formula  symmetry  system  functional  result
Ca3In2Si3O12  Ia-3d  v_In  r2SCAN with HSE06 band edges  zero-phonon energy for electron capture at a centre of charge -2 2.96 eV; lattice relaxation energy for electron capture by the -2 charge state 1.29 eV; average phonon energy for electron capture in charge state -2 76 meV; lower-bound estimate of the Huang–Rhys parameter S for electron trapping in charge state -2 16.9; classical NMP barrier (e⁻ capture, initial charge state -2) 0.54 eV; peak photon energy emitted if electron capture by the -2 charge state is radiative 1.67 eV
TiNb2C2  C2/c  v_C^{0}, μ_C at the C-rich limit  r2SCAN meta-GGA  defect formation energy without geometry optimisation 2.50 eV; net magnetic moment change Δμ 0.0 Bohr magnetons
zinc-blende GaAs  F-43m  Be on Ga's site next to Te on As's site  HSE06 hybrid DFT  binding energy of the complex for (Be_Ga–Te_As)^{0} formed from Be_Ga^{-} + Te_As^{+} (positive if bound) 0.48 eV
ScNiSi(101) slab  Pnma  terminated by Sc2Si over Ni  r2SCAN meta-GGA  WF 3.3 eV